Calculated properties

DFT (r2SCAN) gives an O atom (bonded to 3 In; 3.46 Å from the defect) at an O vacancy (charge 0; the missing O was bonded to 4 In; nearest metals In at 1.9 Å, In at 2.1 Å, In at 2.3 Å, In at 2.3 Å and In at 3.4 Å) in amorphous indium gallium zinc oxide with an atomic ratio of In:Ga:Zn = 10:1:1 (remark: such values missed their lab check; a learned potential made the glass) a ¹⁷O quadrupolar coupling constant C_Q of 4.52 MHz and an EFG asymmetry parameter η of 0.18.

HSE06 on r2SCAN geometries predicts that an O atom (bonded to 2 Ga and 1 Zn at 1.83 to 2.00 Å) in underdense amorphous InGaZnO4 of density 5.53 g/cm³ (quenched structure 8, no defects) (remark: such values missed their lab check; a learned potential made the glass) has a ¹⁷O quadrupolar coupling constant C_Q of 5.59 MHz.

HSE06 on r2SCAN geometries predicts that an O atom (bonded to 1 In and 2 Ga; 2.43 Å from the defect) at interstitial H (charge -1; as a hydroxyl; nearest metals Ga at 2.4 Å, Ga at 2.7 Å, In at 2.7 Å, Ga at 2.8 Å and Ga at 3.1 Å) in amorphous indium gallium zinc oxide with an atomic ratio of In:Ga:Zn = 2:1:1 (remark: such values missed their lab check; a learned potential made the glass; the structure isn't a minimum in HSE06; it may ionize in a larger cell; metals trap two of the electrons, and in HSE06 such forms are almost never as stable as charge +1) has a ¹⁷O quadrupolar coupling constant C_Q of 5.27 MHz.

LAK on r2SCAN geometries gives an O atom (bonded to 1 In and 3 Zn; to 4 Zn without the defect; 3.87 Å from the defect) at interstitial H (charge -1; as a hydroxyl; nearest metals In at 2.3 Å, Zn at 2.4 Å, Zn at 2.5 Å, Zn at 2.5 Å and Zn at 2.6 Å) in amorphous indium zinc oxide with an atomic In:Zn ratio of 1:5 (remark: such values missed their lab check; a learned potential made the glass; metals trap two of the electrons, and in HSE06 such forms are almost never as stable as charge +1) a ¹⁷O quadrupolar coupling constant C_Q of -1.75 MHz.

LAK on r2SCAN geometries predicts that an O atom (bonded to 2 In and 1 Ga; 3.43 Å from the defect) at an O vacancy (charge +2; the missing O was bonded to 1 In, 1 Ga and 2 Zn; nearest metals Zn at 1.7 Å, In at 2.3 Å, Ga at 2.5 Å, Zn at 3.1 Å and Zn at 3.3 Å) in amorphous indium gallium zinc oxide with an atomic ratio of In:Ga:Zn = 1:1:2 (remark: such values missed their lab check; a learned potential made the glass; includes a lasting rearrangement of the glass) has a ¹⁷O quadrupolar coupling constant C_Q of 5.12 MHz.

HSE06 on r2SCAN geometries predicts that an O atom (bonded to 2 In and 1 Ga; 3.28 Å from the defect) at an O vacancy holding one H (charge -1; as H on metal; the missing O was bonded to 3 In and 1 Zn; nearest metals In at 1.9 Å, In at 2.2 Å, In at 2.2 Å, In at 2.4 Å and Zn at 2.9 Å) in amorphous In-Ga-Zn oxide (In:Ga:Zn = 4:2:3) (remark: such values missed their lab check; a learned potential made the glass; it may ionize in a larger cell; metals trap two of the electrons, and in HSE06 such forms are almost never as stable as charge +1) has a ¹⁷O quadrupolar coupling constant C_Q of 5.42 MHz.

LAK on r2SCAN geometries predicts that an O atom (bonded to 1 In, 1 Ga and 1 Zn at 1.81 to 2.08 Å) in amorphous indium gallium zinc oxide with an atomic ratio of In:Ga:Zn = 1:2:1 (quenched structure 1, no defects) (remark: such values missed their lab check; a learned potential made the glass) has a ¹⁷O quadrupolar coupling constant C_Q of 4.57 MHz.

DFT (r2SCAN) predicts that an O atom (bonded to 3 In and 1 Ga; 3.01 Å from the defect) at interstitial H (charge +1; as a hydroxyl; nearest metals In at 2.7 Å, In at 2.7 Å, In at 2.8 Å, In at 3.0 Å and In at 3.1 Å) in amorphous indium gallium zinc oxide with an atomic ratio of In:Ga:Zn = 4:1:1 (remark: such values missed their lab check; a learned potential made the glass; the structure isn't a minimum in HSE06; includes a lasting rearrangement of the glass) has a ¹⁷O quadrupolar coupling constant C_Q of 3.17 MHz and an EFG asymmetry parameter η of 0.49.

HSE06 on r2SCAN geometries predicts that an O atom (bonded to 3 Ga; 3.76 Å from the defect) at an O vacancy holding two H (charge +2; as one H on metal and a hydroxyl; the missing O was bonded to 2 Ga and 2 Zn; nearest metals Ga at 1.8 Å, Zn at 2.2 Å, Ga at 2.3 Å, Zn at 2.5 Å and Ga at 3.2 Å) in amorphous gallium zinc oxide with an atomic Ga:Zn ratio of 5:1 (remark: such values missed their lab check; a learned potential made the glass) has a ¹⁷O quadrupolar coupling constant C_Q of 4.42 MHz.

HSE06 on r2SCAN geometries predicts that an O atom (bonded to 2 In and 2 Zn; 2.65 Å from the defect) at an O vacancy holding two H (charge 0; as two H on metals; the missing O was bonded to 4 Zn; nearest metals Zn at 1.9 Å, Zn at 2.0 Å, Zn at 2.1 Å, Zn at 2.1 Å and Zn at 3.7 Å) in amorphous indium gallium zinc oxide with an atomic ratio of In:Ga:Zn = 1:1:4 (remark: such values missed their lab check; a learned potential made the glass; includes a lasting rearrangement of the glass) has a ¹⁷O quadrupolar coupling constant C_Q of -2.66 MHz.

DFT (r2SCAN) gives an O atom (bonded to 2 In and 1 Ga; 2.51 Å from the defect) at an O vacancy (charge 0; the missing O was bonded to 1 In, 2 Ga and 1 Zn; nearest metals In at 1.7 Å, Ga at 2.0 Å, Zn at 2.1 Å, Ga at 2.2 Å and In at 3.7 Å) in amorphous indium gallium zinc oxide with an atomic ratio of In:Ga:Zn = 3:1:2 (remark: such values missed their lab check; a learned potential made the glass; it may ionize in a larger cell; the sign means little, as η is near 1) a ¹⁷O quadrupolar coupling constant C_Q of 3.95 MHz and an EFG asymmetry parameter η of 0.99.

DFT (r2SCAN) gives an O atom (bonded to 2 In and 1 Zn at 1.99 to 2.08 Å) in amorphous indium gallium zinc oxide with an atomic ratio of In:Ga:Zn = 2:1:2 (quenched structure 3, no defects) (remark: such values missed their lab check; a learned potential made the glass) a ¹⁷O quadrupolar coupling constant C_Q of 4.57 MHz and an EFG asymmetry parameter η of 0.37.

r2SCAN with semicore states gives an O atom (bonded to 3 In and 1 Zn at 1.86 to 2.23 Å) in amorphous indium gallium zinc oxide with an atomic ratio of In:Ga:Zn = 5:1:3 (quenched structure 1, no defects) (remark: such values missed their lab check; a learned potential made the glass) a ¹⁷O quadrupolar coupling constant C_Q of -1.72 MHz.

DFT (r2SCAN) gives an O atom (bonded to 4 In; 3.21 Å from the defect) at interstitial H (charge -1; as H on metal; nearest metals In at 1.9 Å, In at 2.0 Å, Ga at 2.8 Å, Ga at 3.0 Å and In at 3.5 Å) in amorphous indium gallium zinc oxide with an atomic ratio of In:Ga:Zn = 3:2:1 (remark: such values missed their lab check; a learned potential made the glass; the structure isn't a minimum in HSE06; usually not the lowest form at this charge) a ¹⁷O quadrupolar coupling constant C_Q of 3.03 MHz and an EFG asymmetry parameter η of 0.34.

HSE06 on r2SCAN geometries gives an O atom (bonded to 2 In and 1 Ga; to 3 In and 1 Ga without the defect; 2.71 Å from the defect) at an O vacancy (charge 0; the missing O was bonded to 1 In and 2 Ga; nearest metals Ga at 2.0 Å, In at 2.1 Å, Ga at 2.3 Å, In at 2.4 Å and In at 3.2 Å) in amorphous In-Ga oxide (In:Ga = 2:1) (remark: such values missed their lab check; a learned potential made the glass; the sign means little, as η is near 1) a ¹⁷O quadrupolar coupling constant C_Q of -5.14 MHz.

LAK on r2SCAN geometries gives an O atom (bonded to 1 In and 3 Zn; 3.48 Å from the defect) at an O vacancy (charge +2; the missing O was bonded to 1 In and 3 Zn; nearest metals Zn at 1.8 Å, Zn at 2.4 Å, Zn at 2.5 Å, Zn at 2.9 Å and In at 3.2 Å) in amorphous indium gallium zinc oxide with an atomic ratio of In:Ga:Zn = 5:1:6 (remark: such values missed their lab check; a learned potential made the glass) a ¹⁷O quadrupolar coupling constant C_Q of -3.00 MHz.

HSE06 on r2SCAN geometries gives an O atom (bonded to 1 In and 2 Ga at 1.80 to 2.09 Å) in amorphous indium gallium oxide with an atomic In:Ga ratio of 1:1 (quenched structure 1, no defects) (remark: such values missed their lab check; a learned potential made the glass) a ¹⁷O quadrupolar coupling constant C_Q of 3.09 MHz.

LAK on r2SCAN geometries gives an O atom (bonded to 3 Ga; 2.65 Å from the defect) at an O vacancy holding one H (charge -1; as H on metal; the missing O was bonded to 3 Ga; nearest metals Ga at 1.9 Å, Ga at 1.9 Å, Ga at 2.3 Å, Zn at 3.2 Å and Ga at 3.3 Å) in amorphous Ga-Zn oxide (Ga:Zn = 2:1) (remark: such values missed their lab check; a learned potential made the glass; metals trap two of the electrons, and in HSE06 such forms are almost never as stable as charge +1) a ¹⁷O quadrupolar coupling constant C_Q of 5.72 MHz.

DFT (r2SCAN) gives an O atom (bonded to 4 In; 3.16 Å from the defect) at an O vacancy holding one H (charge +1; as H on metal; the missing O was bonded to 3 In; nearest metals In at 1.9 Å, In at 2.0 Å, In at 2.9 Å, In at 3.6 Å and In at 3.7 Å) in amorphous In2O3 (remark: such values missed their lab check; a learned potential made the glass; the sign means little, as η is near 1) a ¹⁷O quadrupolar coupling constant C_Q of -2.81 MHz and an EFG asymmetry parameter η of 0.90.

LAK on r2SCAN geometries gives an O atom (bonded to 1 In and 2 Ga at 1.83 to 2.23 Å) in amorphous indium gallium oxide with an atomic In:Ga ratio of 1:5 (quenched structure 2, no defects) (remark: such values missed their lab check; a learned potential made the glass) a ¹⁷O quadrupolar coupling constant C_Q of 4.37 MHz.

HSE06 on r2SCAN geometries predicts that an O atom (bonded to 3 In and 1 Zn; 2.84 Å from the defect) at interstitial H (charge -1; as H on metal; nearest metals In at 1.9 Å, In at 1.9 Å, In at 3.1 Å, Zn at 3.1 Å and Zn at 3.2 Å) in amorphous In-Zn oxide (In:Zn = 1:2) (remark: such values missed their lab check; a learned potential made the glass; usually not the lowest form at this charge) has a ¹⁷O quadrupolar coupling constant C_Q of -2.86 MHz.

DFT (r2SCAN) gives an O atom (bonded to 2 In and 1 Ga; to 3 In and 1 Ga without the defect; 2.82 Å from the defect) at an O vacancy holding one H (charge +1; as H on metal; the missing O was bonded to 1 In and 2 Ga; nearest metals Ga at 1.8 Å, Ga at 2.2 Å, In at 2.3 Å, In at 3.2 Å and Ga at 3.2 Å) in amorphous indium gallium oxide with an atomic In:Ga ratio of 3:1 (remark: such values missed their lab check; a learned potential made the glass) a ¹⁷O quadrupolar coupling constant C_Q of -3.33 MHz and an EFG asymmetry parameter η of 0.39.

LAK on r2SCAN geometries gives an O atom (bonded to 3 In; 2.97 Å from the defect) at an O vacancy holding one H (charge +1; as H on metal; the missing O was bonded to 3 In; nearest metals In at 2.1 Å, In at 2.3 Å, In at 2.5 Å, In at 3.1 Å and In at 3.2 Å) in amorphous In-Zn oxide (In:Zn = 5:1) (remark: such values missed their lab check; a learned potential made the glass) a ¹⁷O quadrupolar coupling constant C_Q of 3.89 MHz.

r2SCAN with semicore states gives an O atom (bonded to 3 Ga at 1.85 to 1.92 Å) in amorphous indium gallium zinc oxide with an atomic ratio of In:Ga:Zn = 1:4:1 (quenched structure 1, no defects) (remark: such values missed their lab check; a learned potential made the glass) a ¹⁷O quadrupolar coupling constant C_Q of 5.81 MHz.